As measured, unstrained CuGaO2 (phase not stated) has an optical gap of 3.6 eV (direct absorption edge, at F and L points). Calculations on orthorhombic CuGaO2 (space group Cmc2_1) (biaxial ε_∥ = +4.5%, (010) plane) with rev-vdW-DF2 yield a theoretical band gap of 0.0 eV.
With GGA-PBE, we obtain for rhombohedral InB2P3 (space group R3) (biaxial ε_∥ = +2%, (11-20) plane) a theoretical smallest direct gap of 0.385 eV.
With r²SCAN, we obtain for tetragonal Rb3NbO8 (space group I-42m) (remark: doubtful) a hole mass (harmonic mean over directions) of 4.437 m_e.
Calculations on monoclinic Ge2BiSbTe5 (space group Cm) with HSE yield a theoretical band gap of 0.3 eV.
With vdW-DF-C09, we obtain for CuBiBr2I2 (space group P2/m) (at 1.5 GPa) a hole mass (harmonic mean over directions) of 0.827 m_e.
Calculations on rhombohedral ordered Sc0.75Al0.25N (space group R-3m) with GGA-PBEsol yield a formation energy of -1.8 eV/atom.
Calculations on SiGe (space group Cm) (+3% uniaxial strain along [100]) with Tersoff (force field) yield a volume of 24 Å³/atom.
With GGA-PBEsol, we obtain for triclinic Ba3B6Ge2O16 (space group P-1) a longest distance from O to its first shell of neighbours of 1.506 Å.